| Crystal | Space group | Case | Method | Remark | Result |
|---|---|---|---|---|---|
| ZrAuGa2 | P4/mmm | - | PBEsol | without LO-TO splitting | top optical phonon 226 cm⁻¹ |
| AlPS4 | I-4 | -3% biaxial strain in (001), no Poisson relaxation | r2SCAN | - | energy relative to the unstrained cell 7.705 meV/atom; mean in-plane stress, positive in tension -1.855 GPa |
| Sc4Sb3Se | Pmm2 | - | HSE06 | without LO-TO splitting | top optical phonon 297 cm⁻¹ |
| Li2TlAsBr6 | R-3 | keeping the Li2TlSbBr6 lattice | HSE06 | - | mean distance to the nearest neighbour 2.764 Å; mean distance from the As site to its 6 nearest neighbours 2.666 Å |